{"formula": "CuScGe", "sg": "P-62m, No. 189", "xc": "r2SCAN", "DOS(EF) [per eV per atom]": 0.15}
{"formula": "RbCmS4", "sg": "P4/nbm, No. 125", "xc": "r²SCAN+rVV10 shifted to the HSE06 gap", "computed optical absorption onset relative to Eg [eV]": 0.71, "optical absorption edge at 10 μm⁻¹ (direct transitions only) [eV]": 3.25, "absorption coefficient at 589 nm from direct transitions [per μm]": 0.00, "ideal solar conversion efficiency of a 0.5 micron thick PV cell without phonon-assisted absorption [%]": 5.2}
{"formula": "SnNbTi", "sg": "Cmcm, No. 63", "xc": "r2SCAN", "product of resistivity and electron mean free path along the least favourable axis [×10⁻¹⁶ Ω m²]": 43.0}
{"formula": "Zr3Ga3Al", "sg": "C2/m", "xc": "r2SCAN", "Zr 4d partial density of states at the Fermi level per eV per Zr atom": 0.82, "Ga 4s partial density of states at the Fermi level per eV per Ga atom": 0.007, "Ga 4p partial density of states at the Fermi level per eV per Ga atom": 0.13, "Al 3p partial density of states at the Fermi level per eV per Al atom": 0.10}
{"formula": "La4AgAu3", "sg": "Pmm2", "xc": "r2SCAN", "5d orbital population per Au atom (occupied states)": 9.5, "occupied Au 5d band center relative to the Fermi level [eV]": -5.00}
{"formula": "CdRb2O2", "sg": "Pbcn, No. 60", "xc": "r2SCAN", "second-order elastic constant C44 [GPa]": 20.6, "second-order elastic constant C55 [GPa]": 7.1, "second-order elastic constant C66 [GPa]": 16.3}
{"formula": "Na3P4", "sg": "R-3c, No. 167", "xc": "r2SCAN", "E_form [eV per atom]": -0.43}
{"formula": "Pt8PdCaSr2", "sg": "R-3m, No. 166", "xc": "r2SCAN", "average volume of strontium atoms by Bader partitioning [Å3]": 16.7, "average volume of calcium atoms by Bader partitioning [Å3]": 13.5, "average volume of palladium atoms by Bader partitioning [Å3]": 19.0, "average volume of platinum atoms by Bader partitioning [Å3]": 20.3}
{"formula": "VNiSe4", "sg": "Cm, No. 8", "xc": "r²SCAN+rVV10", "product of resistivity and electron mean free path along the least favourable axis [×10⁻¹⁶ Ω m²]": 54.5, "spin polarisation of the current [%]": 12}
{"formula": "Sc3CoNi2", "sg": "Cmmm", "xc": "r2SCAN", "Sc 3d partial density of states at the Fermi level per eV per Sc atom": 0.43, "Co 3d partial density of states at the Fermi level per eV per Co atom": 0.15, "Ni 3d partial density of states at the Fermi level per eV per Ni atom": 0.33}
{"formula": "Ga4Ir2RuMg", "sg": "R-3m, No. 166", "xc": "r2SCAN", "E_form [eV per atom]": -0.40}
{"formula": "barium hexafluoropalladate (BaPdF6)", "sg": "R-3m, No. 166", "xc": "r2SCAN", "5p orbital population per Ba atom (occupied states)": 6.0, "centre of gravity of the occupied Ba 5p states with respect to the top of the valence band [eV]": -9.30, "4d orbital population per Pd atom (occupied states)": 7.5, "centre of gravity of the occupied Pd 4d states with respect to the top of the valence band [eV]": -3.30, "2p orbital population per F atom (occupied states)": 5.6, "centre of gravity of the occupied F 2p states with respect to the top of the valence band [eV]": -2.53}
{"formula": "IrMgSi", "sg": "Pnma, No. 62", "xc": "r2SCAN", "volume-normalized absorption cross section of a small nanosphere in water (400–700 nm) [μm²/μm³]": 16, "volume-normalized absorption cross section of a small nanosphere in water (700–1350 nm) [μm²/μm³]": 7.3}
{"formula": "InWO2", "sg": "C2/m", "xc": "r²SCAN+U", "remark": "metallic, and in good metals electrons carry most of the heat", "Pugh's ductility index (B/G)": 4.00, "longitudinal wave speed cL [km s⁻¹]": 3.67, "transverse wave speed cT [km s⁻¹]": 1.59, "mean sound velocity vm [km s⁻¹]": 1.80, "Debye temperature [K]": 218, "minimum lattice thermal conductivity κ_min [W/m·K]": 0.63}
{"formula": "Ti5WC5", "sg": "C2/m", "xc": "r2SCAN", "second-order elastic constant C46 [GPa]": 4.3}
{"formula": "Ga4NiTm", "sg": "Cmcm, No. 63", "xc": "r2SCAN", "shear modulus G [GPa]": 53.2, "elastic modulus [GPa]": 136, "transverse contraction ratio": 0.28, "crystallographic density Dx [g/cm3]": 8.54, "hydrostatic bulk modulus [GPa]": 102, "A^U": 0.37}